DFT results

cubic indium oxide, (Mg(In) + Zn(In)) complex, charge -1, spin 1/2, on the In site with 6 O at a mean 2.18 Å and the In site with 6 O at a mean 2.19 Å, about C1 symmetry, nucleus: In with 6 O at 2.15 to 2.20 Å, 2.17 Å from the atom with the most spin / PBEsol on HSE06 geometries (remark: this charge is never the stable one; the isotropic part lacks core polarization) / isotropic ¹¹⁵In hyperfine coupling a -118 MHz / axial ¹¹⁵In hyperfine coupling b (A∥ = a + 2b) -2.47 MHz